Calculated properties

At the r2SCAN level, the (0001) surface of Sc2O3 (R-3c) (ending in Sc over 3 O) shows a γ_surf of 1.72 J m-2.

At the r2SCAN with HSE06 band edges level, a Sm atom occupying a Zn lattice site (Sm_Zn) in ZnMgSeS (#160) (under the most favorable growth conditions for the defect) (remark: further charges may be stable) shows a formation energy in the +1 charge state with the Fermi level at the valence band maximum of -0.23 eV, a formation energy in the -1 charge state with the Fermi level at the valence band maximum of 5.64 eV and a formation energy in the -2 charge state with the Fermi level at the valence band maximum of 9.66 eV.

At the r2SCAN level, the (001) Al2Cr surface (#62) (Al-terminated, with Cr beneath) shows an outward displacement of the outermost Al atoms relative to the slab centre of 0.00 Å.

At the r2SCAN level, the (01-15) delafossite RhCuO2 surface (#166) (terminated by a half-occupied layer of RhO2, with Cu beneath) shows a height of occupied surface states above the valence-band maximum (VBM) of 0.59 eV, an energy of the lowest unoccupied surface state below the CBM of 0.29 eV and a scalar surface stress ½ Tr f (positive if tensile) of 0.8 N/m.

At the r2SCAN+rVV10 level, TbH2Br (#166) (remark: 4f levels left out) shows an exfoliation energy normalised by in-plane area of 15.3 meV/Å^2, an E_exfoliation of 23 meV atom⁻¹, a depth of the monolayer valence band maximum below the vacuum level of 5.41 eV and a monolayer electron affinity of 3.32 eV.

At the r2SCAN+U level, the Mo–Ni antisite pair in wolframite-type nickel(II) molybdate (#13) (charge: 0) shows an energy required to interchange two atoms on nearby lattice sites of 3.59 eV.

At the r2SCAN+rVV10 level, a statistically disordered mixed crystal of Ru0.067In0.933Sb (#216) shows an enthalpy of formation of -0.14 eV per atom.

At the r2SCAN level, the (100) HfGe2O6 surface (#15) (O-terminated, with Hf beneath, from the bulk band edges) shows an electron affinity of 3.49 eV.

At the HSE06 level, an O atom occupying a N lattice site adjacent to a native N interstitial (O_N–N_i) in wurtzite gallium(III) nitride (#186) shows an Eb for O_N^+1 + N_i^-1 → (O_N-N_i)^0 (isolated defects minus complex) of 1.39 eV.

At the HSE06 level, a Sb atom occupying a Ge lattice site adjacent to a Si atom occupying a Ge lattice site (Sb_Ge–Si_Ge) in rutile germanium oxide (#136) (remark: shallow levels aren't counted) shows an only thermodynamically stable charge state of 1 e.

At the r2SCAN+U level, the (10-10) SnNiTeO6 surface (#163) (terminated by NiO2 (out of NiTeO4), with TeO2 (out of NiTeO4) and Sn2O4 beneath) shows a height of occupied surface states above the valence-band maximum (VBM) of 0.57 eV and a scalar surface stress ½ Tr f (positive if tensile) of 0.4 N/m.

According to r2SCAN+rVV10, the (012) surface of C8H4ClN2OTl (P21/c) (ending in H over TlH2 and C) has a γ_surf of 0.20 J m-2.

According to r2SCAN+U+rVV10, the (0001) W2Cs3Cl9 surface (#194) (Cs-terminated, with 3 Cl beneath) has an on-site magnetic moment μ of the outermost W atoms of 1.77 Bohr magnetons.

According to r2SCAN, the (001) VYOSe2 surface (#12) (terminated by a half-occupied layer of V, with Se beneath) has a work function φ of 5.36 eV.

At the r2SCAN+rVV10 with HSE06 band edges level, a Te-on-Cd antisite (Te_Cd) in CdMg2Te3 (#9) (under the most favorable growth conditions for the defect) shows a formation energy in the +2 charge state with the Fermi level at the valence band maximum of 0.65 eV, a formation energy in the +1 charge state with the Fermi level at the valence band maximum of 0.95 eV, a formation energy in the 0 charge state with the Fermi level at the valence band maximum of 1.73 eV, a formation energy in the -1 charge state with the Fermi level at the valence band maximum of 3.54 eV and a formation energy in the -2 charge state with the Fermi level at the valence band maximum of 5.40 eV.

According to r2SCAN with HSE06 band edges, the H interstitial (H_i) in 2H delafossite copper(I) aluminate has a (-1/0) defect level above the top of the valence band of 2.46 eV and a (-1/0) defect level below the bottom of the conduction band of 1.03 eV.

At the r2SCAN level, the (100) surface of BaZn2Sn2 (P4/nmm) (ending in BaZn2Sn2 over BaZn2Sn2) shows a scalar surface stress ½ Tr f (positive if tensile) of 1.0 N/m.

At the r2SCAN+rVV10 with HSE06 band edges level, the H interstitial (H_i) in GaCdSbSe (#160) shows a (-1/+1) defect level above the top of the valence band of 0.76 eV and a (-1/+1) defect level below the bottom of the conduction band of 0.20 eV.

According to r2SCAN, the (001) Gd2SrO4 surface (#62) (O-terminated, with O and Sr beneath) has an on-site magnetic moment μ of the outermost Gd atoms of 6.81 Bohr magnetons.

At the r2SCAN level, the (010) ruthenium diboride surface (#59) (Ru-terminated, with B beneath and, on the other side, B-terminated, with B beneath) shows an average surface energy of 3.40 J m-2 and a mean tensile surface stress τ (in-plane average) of 1.3 N/m.

At the r2SCAN+rVV10 level, the (112) surface of cristobalite-like GeSe2 (I-42d) (ending in 0.5 Se (out of 2 Se) over Ge, from the bulk band edges) shows an electron affinity of 3.93 eV.

According to r2SCAN, the (11-2) Mg2BaSi2O7 surface (#15) (Ba-terminated, with BaO and 4 O beneath) has a height of occupied surface states above the valence-band maximum (VBM) of 0.92 eV, an energy of the lowest unoccupied surface state below the CBM of 0.53 eV and a scalar surface stress ½ Tr f (positive if tensile) of -0.3 N/m.

According to r2SCAN, the (001) stannite-type copper manganese tin selenide surface (terminated by a half-occupied layer of Cu, with 2 Se, pattern: 1 of 2 that end so beneath) has a scalar surface stress ½ Tr f (positive if tensile) of 0.1 N/m.

According to HSE06, F on O's site in GeSi3O8 (P3221) (site 6c at 0.06 0.85 0.56) (remark: further charges may be stable) has a (-1/+1) defect level above the top of the valence band of 4.27 eV and a (-1/+1) defect level below the bottom of the conduction band of 2.70 eV.